- aluminium nitride (AlN) (P6_3mc, No. 186), periodically ordered alloy containing 1 Y_Al per 4 Al lattice sites, wurtzite structure, neutral Al3YN4 cell of symmetry P3m1, Y fills whole (0001) planes, in tension along [0001], other stresses relaxed: r2SCAN ε_trans (⊥ load, ⊥ [2-1-10]) at ε_axial = +1% -0.3 %, ε_trans (⊥ load, ⊥ [2-1-10]) at ε_axial = +2.5% -0.6 %, ε_trans (⊥ load, ⊥ [2-1-10]) at ε_axial = +5% -1.1 %, ε_trans (⊥ load, ⊥ [2-1-10]) at ε_axial = +7.5% -1.4 %, ε_trans (⊥ load, ⊥ [2-1-10]) at ε_axial = +10% -1.7 %, ε_trans (⊥ load, ⊥ [2-1-10]) at ε_axial = +12.5% -1.9 %
- elemental silicon (Si) (Fd-3m, No. 227), periodically ordered alloy containing 1 Se_Si per 16 Si lattice sites, neutral Si15Se cell of symmetry F-43m, in tension along [111], other stresses relaxed: r2SCAN (remark: the structure may change to another form before the highest stress) lateral strain ε_lat parallel to [1-10] at 15% axial extension -2.5 %, lateral strain ε_lat parallel to [1-10] at 17.5% axial extension -2.6 %, lateral strain ε_lat parallel to [1-10] at 18.8% axial extension -2.6 %, lateral strain ε_lat parallel to [1-10] at 20% axial extension -2.6 %
- indium monophosphide (InP) (F-43m, No. 216), in compression along [100], other stresses relaxed: r2SCAN lateral strain in the [010] direction at 12% axial compression 4.7 %, lateral strain in the [010] direction at 14% axial compression 5.6 %, lateral strain in the [010] direction at 16% axial compression 6.5 %, lateral strain in the [010] direction at 18% axial compression 7.3 %, lateral strain in the [010] direction at 20% axial compression 8.2 %, lateral strain in the [010] direction at 22% axial compression 9.1 %